Simulation summary

Y3Au2In (P4/mmm) | r2SCAN | unscreened intraband plasma energy 4.29 eV | unscreened plasma energy (minimum over polarisation directions) 4.02 eV | lowest plasmon energy 12.09 eV | negative of the ratio of the real to the imaginary part of the permittivity at 633 nm 0.14 | solar absorptance αs (opaque) 43 % | T_vis of a 10 nm film 31 %
V11W2 (R-3m) | r2SCAN | magnetization M 0.00 Bohr magnetons per atom